Simulation summary

Formula & Space group & Functional & Net magnetic moment [μB per atom] \\
\hline
monoclinic CsTi$_{5}$Te$_{8}$ & C2/m & r2SCAN+rVV10 & 0.2 \\
trigonal PbGd$_{2}$I$_{2}$ & P$\bar{3}$m1 & r2SCAN+rVV10 & 0.0 \\
monoclinic Tl$_{2}$Cr$_{2}$SiTe$_{6}$ & C2/m & r2SCAN+rVV10 & 0.0 \\
orthorhombic Na$_{5}$NiO$_{2}$(CO$_{3}$) & Pmm2 & r2SCAN+U & 0.0 \\
CsAgNpSe3 & Cmcm & r2SCAN+rVV10 & 0.5 \\
tetragonal LaMnRuP$_{2}$ & I$\bar{4}$m2 & DFT-r2SCAN & 0.0 \\
LaGe & Pnma & DFT-r2SCAN & 0.0 \\
Ca2CuSi & P21/m & DFT-r2SCAN & 0.1 \\
monoclinic Co$_{3}$O$_{5}$F & P2/m & r2SCAN+U & 0.2 \\
orthorhombic Ce$_{2}$AcNpO$_{8}$ & Pmmm & DFT-r2SCAN & 0.0 \\
Cu2Cr3NbS8 & P2221 & DFT-r2SCAN & 0.0 \\
tetragonal TiRh$_{2}$Al$_{3}$ & P4/mmm & DFT-r2SCAN & 0.0 \\